DFT results

Compound  Symmetry  Method  Volume [Å³ per atom]
W3TeS5  #157  DFT-r2SCAN  20.3